Computed values

| formula | system | functional | remark | result |
|---|---|---|---|---|
| Si(001)-(2×1) surface covered with adsorbed hydrogen | band of the Ge-B stretch of BH2 bonded to two Ge (mixed with the skeletal bend at Ge bonded to B, Ge and two Si; the lower in wavenumber of 2 such; one mode per cell) at the reacting site after the step BH3(g) + H* → BH2* + H2(g) (at a surface Ge atom next to Ge), 2.4 nm² cell | DFT (PBEsol) | the product may have lower forms | harmonic wavenumber 371 cm⁻¹ |
| Q³ α-cristobalite SiO2(101) surface (4.9 SiOH nm⁻²) | band of the umbrella of CH3 bonded to N (3 modes per cell) at the reacting site after the step O-H* + Hf(NEtMe)4 → O-Hf(NEtMe)3* + HNEtMe, 1.6 nm² cell | rev-vdW-DF2 | such values missed their lab check in r2SCAN+rVV10; the product may have lower forms | intensity-weighted average harmonic wavenumber 1397 cm⁻¹ |
| β-Si3N4(0001) with NH2 and NH coverages of 6.0 and 6.0 nm⁻² | band of the N-H stretch of weakly hydrogen-bonded NH bonded to two Si (9 modes per cell), 1.5 nm² cell | r2SCAN+rVV10 | such values missed their lab check in r2SCAN+rVV10 | intensity-weighted average harmonic wavenumber 3394 cm⁻¹; harmonic vibrational frequency upon H-to-D isotopic substitution 2479 cm⁻¹ |
| monoclinic hafnium dioxide | carbon–tungsten defect pair (C_O–W_Hf), charge 0, at a 3-fold site of O, C1 symmetry, local vibrational mode: the only one, mainly a stretch of W-C | RPBE at r2SCAN's lattice | its lab check passed, but had no case like this | harmonic wavenumber 1101 cm⁻¹ |